Relaxed structures from a DFT study of Te on C's site in SiC (P63mc)

They can include metastable forms and reference structures, such as a clean host or a free molecule. Learned potentials proposed many of the starting structures, and made any amorphous part.

A periodic cell (C47Si48Te, charge -2), relaxed in r2SCAN with forces of up to 0.38 eV/Å left:
96
Lattice="0 0 10.0772 9.2335 5.3309 0 0 10.6619 0" pbc="T T T"
Si 4.609 2.663 0.003
Si 3.073 5.325 0.003
Si 1.528 7.994 0.004
Si 4.615 8 0.002
Si 6.148 10.653 0.003
Si 7.696 13.324 0.003
Si 9.229 7.105 1.785
C 7.61 8.042 1.847
C 9.231 15.896 1.848
C 1.619 2.711 1.852
C 3.086 5.339 1.89
C 6.156 5.33 1.889
C 1.538 7.978 1.889
C 4.595 7.998 1.887
C 3.066 10.663 1.887
C 6.14 10.67 1.887
C 9.229 10.652 1.887
C 4.628 13.329 1.89
C 7.686 13.307 1.888
Si 3.085 1.789 2.511
Si 1.553 4.442 2.512
Si 4.614 4.441 2.52
Si 3.072 7.104 2.522
Si 6.134 7.12 2.511
Si 1.527 9.749 2.51
Si 4.606 9.772 2.516
Si 7.667 9.776 2.51
Si 6.149 12.434 2.522
Si 9.227 12.43 2.518
Si 7.695 15.08 2.511
Te 9.187 7.089 4.341
C 4.614 4.44 4.41
C 1.563 4.514 4.415
C 3.07 7.104 4.419
C 6.062 7.092 4.41
C 1.589 9.703 4.409
C 4.601 9.777 4.406
C 7.66 9.854 4.407
C 3.15 12.423 4.414
C 6.147 12.433 4.419
C 9.229 12.425 4.407
C 7.637 15.031 4.412
Si 6.139 5.321 5.038
Si 3.08 10.65 5.04
Si 9.225 10.671 5.04
Si 3.108 5.354 5.053
Si 1.537 7.955 5.054
Si 4.576 8.016 5.059
Si 6.119 10.677 5.056
Si 4.65 13.34 5.052
Si 7.689 13.279 5.058
Si 1.879 2.862 5.19
Si 7.278 8.232 5.214
Si 9.231 15.533 5.207
C 3.079 5.337 6.936
C 6.141 5.322 6.914
C 1.54 7.973 6.937
C 4.587 7.994 6.94
C 3.079 10.653 6.916
C 6.135 10.677 6.938
C 9.226 10.667 6.916
C 4.623 13.325 6.936
C 7.68 13.304 6.939
C 1.561 2.679 6.993
C 7.656 8.01 7
C 9.226 15.951 6.998
Si 3.105 3.569 7.582
Si 1.545 6.21 7.572
Si 4.607 6.232 7.565
Si 7.676 6.208 7.555
Si 3.066 8.87 7.569
Si 6.107 8.905 7.572
Si 9.229 8.894 7.551
Si 1.545 11.541 7.55
Si 7.676 11.547 7.569
Si 4.612 11.559 7.573
Si 6.163 14.2 7.566
Si 9.227 14.164 7.576
C 7.647 6.191 9.409
C 9.229 8.928 9.41
C 1.574 11.524 9.41
C 3.083 3.556 9.455
C 1.537 6.215 9.462
C 4.611 6.221 9.459
C 3.071 8.879 9.462
C 6.144 8.889 9.45
C 4.612 11.549 9.462
C 7.686 11.547 9.462
C 6.154 14.208 9.459
C 9.232 14.204 9.453
Si 9.227 5.382 10.05
Si 7.735 7.966 10.049
Si 1.487 2.636 10.053
Si 6.148 5.325 10.069
Si 3.074 10.657 10.07
Si 9.228 10.66 10.07

A periodic cell (C47Si48Te, charge -1, atomic moments summing to 0.3 μB), relaxed in r2SCAN with forces of up to 0.33 eV/Å left:
96
Lattice="0 0 10.0772 9.2335 5.3309 0 0 10.6619 0" pbc="T T T"
Si 4.624 2.67 0.014
Si 0.004 5.332 0.005
Si 3.088 5.334 0.014
Si 6.157 5.329 0.005
Si 1.539 7.991 0.013
Si 4.618 8.006 0.009
Si 3.079 10.663 0.005
Si 6.15 10.661 0.009
Si 7.702 13.32 0.013
C 1.61 2.706 1.847
C 7.628 8.039 1.837
C 0.005 10.582 1.842
Si 0 1.777 1.938
C 0.005 5.326 1.896
C 3.093 5.341 1.899
C 6.161 5.331 1.897
C 1.546 7.981 1.898
C 4.605 8.002 1.894
C 3.073 10.667 1.896
C 6.146 10.673 1.894
C 4.633 13.331 1.899
C 7.694 13.312 1.898
Si 3.093 1.787 2.52
Si 4.623 4.444 2.532
Si 1.557 4.451 2.521
Si 0.003 7.101 2.529
Si 3.082 7.109 2.538
Si 6.14 7.116 2.518
Si 1.541 9.753 2.518
Si 4.611 9.778 2.527
Si 7.679 9.786 2.516
Si 6.157 12.436 2.538
Si 7.695 15.084 2.52
C 4.623 4.443 4.423
C 1.577 4.512 4.423
C 0.005 7.096 4.418
C 3.083 7.112 4.43
C 6.072 7.09 4.41
Te 9.177 7.104 4.394
C 1.594 9.707 4.415
C 4.6 9.787 4.413
C 7.673 9.86 4.407
C 3.153 12.434 4.422
C 6.155 12.431 4.43
C 7.649 15.033 4.419
Si 6.149 5.325 5.049
Si 0.001 5.34 5.051
Si 3.12 5.366 5.059
Si 1.55 7.955 5.061
Si 4.591 8.026 5.071
Si 3.084 10.658 5.052
Si 6.124 10.672 5.067
Si 4.665 13.34 5.059
Si 7.694 13.277 5.065
Si 1.878 2.861 5.192
Si 7.23 8.269 5.243
Si 0.005 10.2 5.215
C 0.001 5.334 6.933
C 3.089 5.339 6.943
C 6.155 5.328 6.93
C 1.549 7.976 6.944
C 3.082 10.659 6.932
C 4.629 13.332 6.942
C 7.689 13.309 6.946
C 1.575 2.686 7
C 4.588 7.995 6.953
C 7.671 8.01 7.015
C 0.002 10.622 7.008
C 6.142 10.69 6.95
Si 0.005 3.562 7.566
Si 3.119 3.577 7.59
Si 1.554 6.212 7.578
Si 4.617 6.235 7.575
Si 7.69 6.214 7.571
Si 0.003 8.833 7.58
Si 3.072 8.874 7.578
Si 6.112 8.912 7.56
Si 1.55 11.548 7.564
Si 4.619 11.566 7.581
Si 7.684 11.55 7.577
Si 6.172 14.205 7.574
C 0.005 3.58 9.44
C 7.674 6.205 9.441
C 6.139 8.901 9.448
C 1.562 11.541 9.438
C 3.101 3.566 9.463
C 1.548 6.215 9.469
C 4.623 6.227 9.468
C 0.006 8.862 9.458
C 3.074 8.885 9.471
C 7.695 11.546 9.47
C 4.615 11.557 9.471
C 6.167 14.212 9.467
Si 0.002 0.003 10.044
Si 1.536 2.664 10.048
Si 7.696 7.997 10.039
